DFT results

Q: What does PBEsol give for a (10-10)-oriented surface of Cu6La2Sr (space group P6/mmm, hexagonal) (6.4 Å slab)?
A: The mean density of states in a window of roughly ±0.2 eV centred on EF is 0.886 states/eV per atom.

Task: estimate the r²SCAN result for a (010)-oriented surface of InTl4I5 (space group Immm, orthorhombic) (13.7 Å slab).
Answer: VBM depth below vacuum 5.2 eV

Q: What does HSE06 give for a phosphorus atom occupying a nitrogen lattice site (site 2 of 2) in InHf4N3 (space group P63/mmc, hexagonal) (sublattice concentration 1/18)?
A: The substitution energy is 2.4 eV.

Q: What does r²SCAN give for an iron atom occupying a rhodium lattice site (4-fold site) in PtRh3La2P4 (space group C222, orthorhombic) (sublattice concentration 1/9) (remark: doubtful: it includes the strain energy of another functional's geometry)?
A: The substitution energy is 0.6 eV.

Q: What does MVS give for a (100)-oriented surface of Sn4AuSb2 (space group C2/m, monoclinic) (11.9 Å slab) (remark: doubtful)?
A: The mean density of states in a window of roughly ±0.2 eV centred on EF is 0.389 states/eV per atom.

Q: What does HSE06 give for a neutral Se-on-As antisite (site 2 of 2) in Y4BiAs2Se (space group P2/m) (32-atom cell, from the pure elements) (remark: doubtful: it includes the strain energy of another functional's geometry)?
A: The defect formation enthalpy ΔHf is -0.2 eV.

Task: estimate the WC result for a (100)-oriented surface of epsilon1-Cu3Ge (space group Pmmn, orthorhombic) (6.2 Å slab).
Answer: calculated Eg 0.0 eV

Task: estimate the r²SCAN result for TaZr2Si2 (space group P4/mbm, tetragonal).
Answer: mean atomic volume 18 Å³ per atom

Q: What does PBEsol give for a lanthanum atom occupying a strontium lattice site in Cu2Ca2Sr (space group P4/mbm, tetragonal) (sublattice concentration 1/6)?
A: The mean density of states in a window of roughly ±0.4 eV centred on EF is 0.721 states/eV per atom.

Task: estimate the HSE06 result for BiBa2Li2Sb (space group Imma, orthorhombic).
Answer: D_calc 5.409 g/cc, mean nearest-neighbour (NN) spacing 3.118 angstrom, lattice constant a 7.051 angstrom, cell parameter along the b axis 7.050 angstrom, length of lattice vector c 15.30 angstrom and average distance between Bi and its 4 nearest neighbours 2.992 angstrom

Task: estimate the AM05 result for ZnZr2HfO (space group Cmc21, orthorhombic) (remark: doubtful: it includes the strain energy of another functional's geometry).
Answer: Zr3ZnO–Hf3ZnO mixing energy (Cmcm endmembers as reference) -1.153 meV/atom

Q: What does r²SCAN give for ordered Ga0.8Al0.2P0.2Sb0.8 (space group Imm2, orthorhombic)?
A: The orientationally averaged effective hole mass (harmonic average) is 0.102 m0.